Calculations on monoclinic Ac2HgPuO8 (P2/m, No. 10) with DFT-r2SCAN yield a number of 6d electrons per plutonium atom in filled states of 1.6, a band center ε_6d − E_VBM of occupied Pu states of -3.68 eV, a number of 5f electrons per plutonium atom in filled states of 4.7, a band center ε_5f − E_VBM of occupied Pu states of -2.24 eV, a number of 2p electrons per oxygen atom in filled states of 4.6 and a band center ε_2p − E_VBM of occupied O states of -2.02 eV. Calculations on monoclinic ScZr6Zn2 (C2/m, No. 12) with DFT-r2SCAN yield an ε2^inter(3 eV) of 16 and an ε2^inter(5 eV) of 7.1. Calculations on BaYAlSe4 (P21/m) with r2SCAN+rVV10 yield a conduction-band effective mass of 0.60 m0. With r2SCAN+rVV10, we obtain for monoclinic NaNiPaTe3 (P21/m, No. 11) a shortest Ni–Te distance of 2.54 Å, a shortest Pa–Te distance of 2.92 Å and a shortest Na–Te distance of 3.22 Å. Calculations on cubic Cu6IrO8Cl (Fm-3m, No. 225) with DFT-HSE06 yield a calculated Eg of 2.46 eV. Calculations on BaRhZn3 (C2/m) with DFT-r2SCAN yield a R(450 nm) of 53 %, a R(550 nm) of 57 %, a R(633 nm) of 57 % and a R(650 nm) of 57 %. With DFT-r2SCAN, we obtain for TiNiSi-type LaPtSn (Pnma) a shortest Pt–Sn distance of 2.75 Å and a shortest La–Pt distance of 3.14 Å. Calculations on tetragonal Ce2BiSbTe2 (P-4m2, No. 115) with r2SCAN+rVV10 yield a net magnetic moment μ of 0.00 μB/atom. Calculations on tetragonal BaAgIn5 (P4/mmm, No. 123) with DFT-r2SCAN yield a volume-specific absorption cross-section σ_abs/V of a small sphere in H₂O (400–700 nm) of 16 μm²/μm³ and a volume-specific absorption cross-section σ_abs/V of a small sphere in H₂O (700–1350 nm) of 2.8 μm²/μm³. Calculations on Ba3Fe2PdO9 (P-3m1) with r2SCAN+U yield an avg. Bader charge (Ba) of 1.59 e, an avg. Bader charge (Fe) of 1.92 e, an avg. Bader charge (Pd) of 1.50 e and an avg. Bader charge (O) of -1.12 e. With r2SCAN + spin-orbit coupling, we obtain for monoclinic Rb2Ca2O3 (P21/c, No. 14) a valence-band spin-splitting energy of 0.00 meV, a k-linear spin-splitting coefficient of the valence band of 0.00 eV Å, a CB spin splitting of 0.00 meV and a linear spin-splitting coefficient of the conduction band of 0.00 eV Å. With DFT-r2SCAN, we obtain for Lu4Zr3O12 (P1) a number of 5d electrons per lutetium atom in filled states of 1.2, a band center ε_5d − E_VBM of occupied Lu states of -2.68 eV, a number of 4f electrons per lutetium atom in filled states of 14, a band center ε_4f − E_VBM of occupied Lu states of -1.49 eV, a number of 4d electrons per zirconium atom in filled states of 1.7 and a band center ε_4d − E_VBM of occupied Zr states of -3.13 eV. With r2SCAN+rVV10, we obtain for monoclinic BiF5 (C2/c, No. 15) an avg. Bader charge (Bi) of 3.00 e and an avg. Bader charge (F) of -0.60 e. With DFT-r2SCAN, we obtain for GdAuSe2 (P-421m) a formation enthalpy of -1.29 eV atom⁻¹. With DFT-r2SCAN, we obtain for SrAuSn (P-6m2) a Sr 4d contribution to N(EF) in states per eV per Sr atom of 0.26, an Au 5d contribution to N(EF) in states per eV per Au atom of 0.070, a Sn 5s contribution to N(EF) in states per eV per Sn atom of 0.016 and a Sn 5p contribution to N(EF) in states per eV per Sn atom of 0.50. Calculations on NiPS4 (P-1) with r2SCAN+rVV10 yield an elastic modulus c11 of 15.0 GPa, an elastic modulus c12 of 13.0 GPa, an elastic modulus c13 of 9.8 GPa, an elastic modulus c22 of 47.6 GPa, an elastic modulus c23 of 33.6 GPa and an elastic modulus c33 of 40.6 GPa. Calculations on tetragonal La2Pd3ZnGe4 (P-4m2, No. 115) with DFT-r2SCAN yield a number of 3d electrons per zinc atom in filled states of 9.9, a barycentre of the filled part of the Zn 3d band referenced to the Fermi energy of -7.53 eV, a number of 4s electrons per germanium atom in filled states of 1.4, a barycentre of the filled part of the Ge 4s band referenced to the Fermi energy of -8.74 eV, a number of 4p electrons per germanium atom in filled states of 2.9 and a barycentre of the filled part of the Ge 4p band referenced to the Fermi energy of -3.04 eV. With DFT-r2SCAN, we obtain for hexagonal Lu2NS (P63/mmc, No. 194) an ε2^inter(0.5 eV) of 0.80, an ε2^inter(0.75 eV) of 0.08, an ε2^inter(1 eV) of 0.47, an ε2^inter(1.25 eV) of 1.5, an ε2^inter(1.5 eV) of 4.0 and an ε2^inter(2 eV) of 7.3. With DFT-HSE06, we obtain for C18H14ClN3 (P-1) a calculated Eg (direct) of 2.88 eV and a calculated energy gap including spin-orbit interaction of 2.86 eV. Calculations on triclinic Ba2Ni7F18 (P-1, No. 2) with r2SCAN+U yield a TC of 24 K, a magnetic transition temperature (MFA) of 39 K, a Curie-Weiss temperature θCW of -33 K, a spin-wave bandwidth of 13 meV, a spin wave stiffness parameter Dsw of 96 meV Å² and an exchange stiffness coefficient of 0.23 pJ/m. As measured, Ba2Ni7F18 (P1) has a Curie temperature of 36 K. With DFT-HSE06, we obtain for rhombohedral TlAgSr2Br6 (R3, No. 146) a calculated Eg (direct) of 4.53 eV, a calculated energy gap including spin-orbit interaction of 4.08 eV and a calculated minimum direct band gap with spin-orbit coupling of 4.32 eV. Calculations on tetragonal Ta2VGa2 (P4/mbm, No. 127) with DFT-r2SCAN yield a Ta 5d contribution to N(EF) in states per eV per Ta atom of 0.40, a V 3d contribution to N(EF) in states per eV per V atom of 0.89, a Ga 4s contribution to N(EF) in states per eV per Ga atom of 0.004 and a Ga 4p contribution to N(EF) in states per eV per Ga atom of 0.078. Calculations on tetragonal BaCu2P2 (I4/mmm, No. 139) with DFT-r2SCAN yield a formation enthalpy of -0.58 eV atom⁻¹. With r2SCAN+rVV10, we obtain for monoclinic CaCuScTe3 (P21/m, No. 11) an electron effective mass along b of 0.30 m0, an electron effective mass me* along the a direction of 0.35 m0 and a conduction-band effective mass normal to the (001) plane of 14 m0. With r2SCAN + spin-orbit coupling, we obtain for orthorhombic Li8As2Po (Immm, No. 71) a valence-band spin-splitting energy of 0.00 meV, a k-linear spin-splitting coefficient of the valence band of 0.00 eV Å, a CB spin splitting of 0.00 meV and a linear spin-splitting coefficient of the conduction band of 0.00 eV Å. Calculations on monoclinic V5Al2 (C2/m, No. 12) with DFT-r2SCAN yield a mean atomic volume of 14.1 Å^3/atom. Calculations on hexagonal Nb4AuSiC2 (P-6m2, No. 187) with DFT-r2SCAN yield a DOS(EF) of 0.48 per eV per atom. Calculations on monoclinic K2Li3GaO4 (P21/c, No. 14) with DFT-r2SCAN yield a me* at 28° from [101] of 0.47 m0, an electron effective mass along b of 0.50 m0 and a me* at 10° from [10−1] of 0.54 m0. With DFT-r2SCAN, we obtain for monoclinic Li2HoBiS4 (P2/m, No. 10) a mean atomic volume of 20.9 Å^3/atom. With r2SCAN+rVV10, we obtain for tetragonal Ag2MgGeSe4 (I-4, No. 82) an elastic modulus c16 of 0.6 GPa. Calculations on orthorhombic Y3RhPt2Al2Sn (Amm2, No. 38) with DFT-r2SCAN yield a R(450 nm) of 47 %, a R(550 nm) of 47 %, a R(633 nm) of 48 % and a R(650 nm) of 48 %. With DFT-r2SCAN, we obtain for S phase (MgCuAl2) a DOS(EF) of 0.27 per eV per atom.